Computed values

An unsupported (110) film with a thickness of 0.99 nm, made of Al₂Cu (I4/mcm) (ordered chlorine adsorption at 4.9 atoms/nm² on the upper face of a slab of 9 atomic planes, each side ending in Al initially 1.35 Å from the Al plane beneath, conduction along [001] at 300 K) was studied in DFT-r2SCAN (remark: not checked against measurements), where its ballistic-limit G/W (chemical potential shift Δμ = -0.2 eV) equals 7.25 G₀/nm, its ballistic-limit G/W (chemical potential shift Δμ = -0.1 eV) equals 7.23 G₀/nm, its ballistic-limit G/W (chemical potential shift Δμ = +0.1 eV) equals 6.09 G₀/nm and its ballistic-limit G/W (chemical potential shift Δμ = +0.2 eV) equals 5.64 G₀/nm.
Within DFT-PBEsol, the band of the Ga-O stretch of OH bonded to Ga (one mode per cell) at the reacting site after the step O-SiH3* + H2O → O-SiH2(OH)* + H2 (earlier: SiH3(NiPr2) binds at O-H and loses NiPr2 as HNiPr2) on a-InGaZnO₄ terminated by OH at an areal density of 6.9 nm⁻² (1.2 nm² supercell) (remark: not checked against measurements; one small patch, and a learned potential made the glass; the product may have lower forms) is found to have an IR intensity per cell with the field normal to the surface of 11 km/mol.
splitting of CH₂CH* into co-products CH₂* and CH* on the (100) face of iridium was studied in rev-vdW-DF2, where its breaking C–C bond length in the transition state equals 1.91 Å, its transition-state imaginary-mode wavenumber with immobile slab atoms, sign dropped equals 379 cm^-1, its Q_ads^TS (Bader, net) equals -0.34 e and its zero-point vibrational energy correction to the forward reaction barrier equals 0.02 eV.
a vacant O site near the interface of orthorhombic-phase HfO₂(100) on amorphous SiO₂ (interface 2, 4.5 Å deep in orthorhombic HfO₂, Hf coordination 3) was studied in DFT-HSE06 (remark: one site in one model; a metastable level; this method missed its lab check), where its thermodynamic charge-state transition energy (-1/-2) measured from the valence band top of amorphous SiO₂ equals 5.73 eV and its trap depth below the conduction band of amorphous SiO₂, -1/-2 transition equals 1.74 eV.
RuCl₄* → RuCl₃* + Cl* on a RuSi(110) slab (CsCl type, Ru/Si-terminated) with a preadsorbed H coverage of 12.3 nm⁻² (0.97 nm² surface supercell) was studied in harmonic transition-state theory on RPBE//rev-vdW-DF2 (remark: the saddle has no imaginary mode on a rigid slab; the layer rearranges into a higher form than its reference, and a lower one may exist; may be too fast, as any rise to the separated fragments isn't counted), where its log10 of the reactive sticking coefficient at 300 °C, neglecting site blocking by the layer equals -7.3.
SiH₃SiHSiH₃ adsorbed on Cl-precovered (9.2 nm⁻²) Si-terminated TaSi₂(101̄2) (1.53 nm² surface supercell) was studied in optB88-vdW//rev-vdW-DF2 (remark: the same calculation in rev-vdW-DF2 missed its lab check on clean surfaces; the surface itself rearranges; the layer rearranges into a higher form than its reference, and a lower one may exist; the layer has a lower arrangement that the search missed; may include a further rebuilding of the surface; the layer is metastable), where its ΔE_form (ref. SiH₄(g) and H₂(g)) equals 0.50 eV.
Within PBEsol on rescaled r2SCAN geometries, interstitial C (Cᵢ) in Au (Fm3̄m) (minimum-energy position, 4 Au around C, diamond as the C source) (remark: the same calculation in r2SCAN missed its lab check on heats of solution) is found to have a solution energy without ZPE correction of 4.12 eV.
Within DFT-r2SCAN, a pair made of a Hf substitutional on Y and a Si substitutional on Y (HfY–SiY) in cubic Y₂O₃ (Ia3̄) (charge 0, on the Y site with 6 O at 2.25 to 2.33 Å, atom: Si with 3 O at 1.70 to 1.71 Å and 3 Y at 2.91 to 3.02 Å, part of the defect) is found to have a Si Bader charge q (ground state) of 1.84 e.
Within DFT-r2SCAN, an O atom (bonded to 4 Zn; 3.64 Å from the defect) at interstitial H (charge +1; as a hydroxyl; nearest metals Zn at 2.5 Å, Zn at 2.5 Å, In at 2.6 Å, Zn at 2.9 Å and Zn at 2.9 Å) in a-In-Zn-O (cation ratio In:Zn = 1:1) (remark: such values missed their lab check; a learned potential made the glass) is found to have an oxygen-17 quadrupolar coupling C_Q of 2.27 MHz and an EFG asymmetry parameter η of 0.82.
Within DFT-HSE06, a pair made of a Hf substitutional on Al and a Sc substitutional on Al (HfAl–ScAl) in AlN (lowest-energy configuration for each charge state) (remark: not checked against measurements) is found to have a ΔE_form at ε_vol = -1.5% (hydrostatic), q = -1, EF at VBM of 339 meV, a ΔE_form at ε_vol = +1.5% (hydrostatic), q = -1, EF at VBM of -333 meV, a formation enthalpy change of the defect in charge state -1 with -2% equibiaxial strain in the (001) plane, Fermi energy at the valence-band edge of 1130 meV, a formation enthalpy change of the defect in charge state -1 with +2% equibiaxial strain in the (001) plane, Fermi energy at the valence-band edge of -1155 meV, a formation enthalpy change of the defect in charge state -1 with uniaxial loading along [100] to -1% strain, preferred orientation, Fermi energy at the valence-band edge of 204 meV and a formation enthalpy change of the defect in charge state -1 with uniaxial loading along [100] to +1% strain, preferred orientation, Fermi energy at the valence-band edge of -214 meV.
bilayer In₂Te₃ in the α-In₂Se₃ structure with oppositely polarized layers (octahedral sides inward, AbBcA BaCcB stacking) (stacking order: bottom → top, anions: uppercase) was studied in r2SCAN+rVV10 (remark: not checked against measurements; a layer's own planes slip at some shifts, so it may keep its form only by symmetry), where its VBM energy at 0.33 of the Γ→M path referenced to the vacuum level above equals -4.709 eV, its layer-resolved VBM weight (layer 1, numbered bottom to top) equals 65 %, its layer-resolved VBM weight (layer 2, numbered bottom to top) equals 35 %, its EC − E_vac (vacuum above, CBM at k = Γ + 0.89(M − Γ)) equals -3.896 eV, its contribution of layer 1 from the bottom to the conduction band minimum equals 37 % and its contribution of layer 2 from the bottom to the conduction band minimum equals 63 %.
Sc on Zr's site next to Ti on Zr's site in monoclinic ZrO2 (P21/c) (charge 0, spin 1/2, about C1 symmetry, nucleus: Sc with 7 O at 2.12 to 2.34 Å, part of the defect, 2.19 Å from the atom with the most spin) was studied in DD-PBE0 on HSE06 geometries (remark: a lower, rearranged state exists), where its spin density integrated over the atom's Voronoi cell equals -0.008 electrons.